We ran r²SCAN with HSE06's shift on amorphous AsTeSe (atomic ratio As:Te:Se = 8:35:57) (remark: a learned potential made the glass) and found that its optical constant n at 1550 nm is 3.790.

When amorphous Ge7Te77S16 is calculated with r²SCAN with HSE06's shift (remark: a learned potential made the glass), the optical constant n at 1550 nm is 4.360.

When amorphous GeTeSe (atomic ratio Ge:Te:Se = 32:33:35) is calculated with r²SCAN with HSE06's shift (remark: a learned potential made the glass), the optical constant n at 1550 nm is 3.187.

We ran r²SCAN with HSE06's shift on amorphous Si35Ge17In12Te36 (remark: a learned potential made the glass) and found that its optical constant n at 1550 nm is 4.201.

We ran r²SCAN with HSE06's shift on amorphous GeSiTe (atomic ratio Ge:Si:Te = 17:29:54) (remark: a learned potential made the glass) and found that its optical constant n at 1550 nm is 3.438.

We ran r²SCAN with HSE06's shift on amorphous GaGeSe (atomic ratio Ga:Ge:Se = 14:38:48) (remark: a learned potential made the glass) and found that its optical constant n at 1550 nm is 3.382.

When amorphous GaAsSeS (atomic ratio Ga:As:Se:S = 21:47:10:22) is calculated with r²SCAN with HSE06's shift (remark: a learned potential made the glass), the optical constant n at 1550 nm is 3.260.

We ran r²SCAN with HSE06's shift on amorphous GeTeSe (atomic ratio Ge:Te:Se = 33:40:27) (remark: a learned potential made the glass) and found that its optical constant n at 1550 nm is 3.547.

We ran r²SCAN with HSE06's shift on amorphous GeSeS (atomic ratio Ge:Se:S = 32:58:10) (remark: a learned potential made the glass) and found that its optical constant n at 1550 nm is 2.384.

We ran r²SCAN with HSE06's shift on amorphous SnAsSbTe (atomic ratio Sn:As:Sb:Te = 15:22:27:36) (remark: a learned potential made the glass) and found that its optical constant n at 1550 nm is 5.346.

We ran r²SCAN with HSE06's shift on amorphous Ga17Se55Te28 (remark: a learned potential made the glass) and found that its optical constant n at 1550 nm is 3.652.

We ran r²SCAN with HSE06's shift on amorphous AsSb2Te2 (remark: a learned potential made the glass) and found that its optical constant n at 1550 nm is 5.434.

We ran r²SCAN with HSE06's shift on amorphous AsSbSe (atomic ratio As:Sb:Se = 14:26:60) (remark: a learned potential made the glass) and found that its optical constant n at 1550 nm is 3.191.

When amorphous GaGeTeSe (atomic ratio Ga:Ge:Te:Se = 30:8:54:8) is calculated with r²SCAN with HSE06's shift (remark: a learned potential made the glass), the optical constant n at 1550 nm is 3.673.

When amorphous Ge25Ga18As14Se43 is calculated with r²SCAN with HSE06's shift (remark: a learned potential made the glass), the optical constant n at 1550 nm is 3.328.

We ran r²SCAN with HSE06's shift on amorphous SbTeSe (atomic ratio Sb:Te:Se = 40:25:35) (remark: a learned potential made the glass) and found that its optical constant n at 1550 nm is 4.098.

We ran r²SCAN with HSE06's shift on amorphous Ga3S7 (remark: a learned potential made the glass) and found that its optical constant n at 1550 nm is 2.168.

We ran r²SCAN with HSE06's shift on amorphous Ge30Sb19Sn12Te39 (remark: a learned potential made the glass) and found that its optical constant n at 1550 nm is 5.234.

We ran r²SCAN with HSE06's shift on amorphous SiTeSe (atomic ratio Si:Te:Se = 31:19:50) (remark: a learned potential made the glass) and found that its optical constant n at 1550 nm is 2.311.

We ran r²SCAN with HSE06's shift on amorphous Sb33Ge31Te36 (remark: a learned potential made the glass) and found that its optical constant n at 1550 nm is 5.369.

We ran r²SCAN with HSE06's shift on amorphous Sb60As9Te31 (remark: a learned potential made the glass) and found that its optical constant n at 1550 nm is 5.829.

When amorphous SnTe (atomic ratio Sn:Te = 11:89) is calculated with r²SCAN with HSE06's shift (remark: a learned potential made the glass), the optical constant n at 1550 nm is 5.413.

When amorphous Ge9Te71S20 is calculated with r²SCAN with HSE06's shift (remark: a learned potential made the glass), the optical constant n at 1550 nm is 4.324.

We ran r²SCAN with HSE06's shift on amorphous GeTeSe (atomic ratio Ge:Te:Se = 49:33:18) (remark: a learned potential made the glass) and found that its optical constant n at 1550 nm is 4.436.